DFT results

Compound & System & Functional & Remark & κ_L reduction at 300 K [%] & Additional thermal resistivity at 300 K [m K/kW] \\
\hline
MgO & O-site C (C(O)), [defect] = 1×10²⁰ cm⁻³, q = -2, ignoring scattering from mobile carriers & HSE06 (partly with r²SCAN force constants) + T-matrix and Boltzmann transport & the same calculation in r2SCAN missed its lab check on dopants that give free carriers; the defect's scattering is probably a little low & 15 & 3.3 \\